Q: What does r2SCAN, of the electrons alone, at long wavelengths give for tetragonal BaWO4?
A: The optical birefringence is 0.000 and the optical refractive index is 1.808.
As measured, BaWO4 (I41/a) has a refractive index of 1.84 (tetragonal, at 1064 nm).

Task: estimate the r2SCAN, of the electrons alone, at long wavelengths result for PbMgO3 (space group R3c).
Answer: optical birefringence 0.032 and optical refractive index 2.300

Q: What does HSE06, of the electrons alone, at long wavelengths give for thortveitite (Sc2Si2O7) (space group C2/m)?
A: The optical birefringence is 0.062 and the optical refractive index is 1.778.
Measurements on it find a refractive index of 1.756 (thortveitite, single crystal, at 589 nm, least principal value).

Task: estimate the HSE06, on the structure from r2SCAN, of the electrons alone, at long wavelengths result for BaNd2CoO5 (space group Immm).
Answer: optical birefringence 0.029 and optical refractive index 2.060

Task: estimate the HSE06, of the electrons alone, at long wavelengths result for orthorhombic La2Ti2O7 (space group Cmc21).
Answer: optical birefringence 0.070 and optical refractive index 2.166